Calculated properties

Cu, +0.8% [111] uniaxial strain by CHGNet 0.3.0 (machine-learned potential) → ΔE vs. the undeformed cell 0.360 meV atom⁻¹, tension-positive uniaxial stress 1.204 GPa
Zn₂AsBr (space group R3m, no. 160), under +0.75% shear between [0001] and [11̄00] by DFT (r2SCAN) → ΔE vs. the undeformed cell 0.025 meV atom⁻¹, shear stress 0.041 GPa
ordered Sn₀.₁₂₅Ge₀.₁₂₅Si₀.₇₅ (space group R3m, no. 160), +3.6% biaxial strain parallel to (0001) by SevenNet-0 (machine-learned potential) → ΔE vs. the undeformed cell 23.25 meV atom⁻¹, average in-plane normal stress (+ tensile, − compressive) 4.397 GPa
ordered Ga₁.₅Al₀.₅O₃ (space group Cm, no. 8), +2% [010] uniaxial strain, lateral dimensions fixed by GFN1-xTB (tight binding) → ΔE vs. the undeformed cell 3.044 meV atom⁻¹, tension-positive uniaxial stress 4.337 GPa
monoclinic CoGe, (001) biaxial strain, ε∥ = +2.4%, ε⊥ = 0 by DFT-LDA (remark: doubtful) → ΔE vs. the undeformed cell 18.11 meV atom⁻¹
GeTe, ultrathin sheet, both in-plane lattice constants changed by -1% by PET-MAD-S 1.6 (machine-learned potential) → ΔE vs. the undeformed cell 1.273 meV atom⁻¹, mean in-plane 2D stress (positive = tensile) -0.434 N/m
ordered Si₀.₅Ge₀.₂₅Sn₀.₂₅ (space group Pmm2, no. 25), +3% [001] uniaxial strain by DFT (PBEsol) → ΔE vs. the undeformed cell 5.801 meV atom⁻¹, tension-positive uniaxial stress 2.610 GPa
T1-phase NaNbO₃, -3% biaxial strain parallel to (001) by PET-MAD-S 1.6 (machine-learned potential) → ΔE vs. the undeformed cell 20.26 meV atom⁻¹, average in-plane normal stress (+ tensile, − compressive) -9.628 GPa
AuCu₃Sn₄ (space group P6̄m2, no. 187), under +3.6% shear between [11̄00] and [0001] by PET-OMAD-S (machine-learned potential) → ΔE vs. the undeformed cell 3.361 meV atom⁻¹, shear stress 1.528 GPa
HfZrO4 (space group P21/c), +3% biaxial strain in the (001) plane, other dimensions held by DFT (PBEsol) (remark: doubtful) → ΔE vs. the undeformed cell 30.18 meV atom⁻¹
ordered Ge₀.₅Si₀.₅O₂ (space group P4̄2₁m, no. 113), -1.2% biaxial strain parallel to (100) by PET-OMat-S (machine-learned potential) → ΔE vs. the undeformed cell 3.506 meV atom⁻¹, average in-plane normal stress (+ tensile, − compressive) -5.730 GPa
Gd₂Mo₂O₇ (space group Fd3̄m, no. 227), +0.5% [001] uniaxial strain by PET-OMat-S (machine-learned potential) → ΔE vs. the undeformed cell 0.227 meV atom⁻¹, tension-positive uniaxial stress 1.030 GPa